## In₃Cs in F222, Ga-on-In substitution (Ga(In)) (6-fold site), 1 out of 18
AM05 results
remark: doubtful: it includes the strain energy of another functional's geometry
substitution energy: 0.13 eV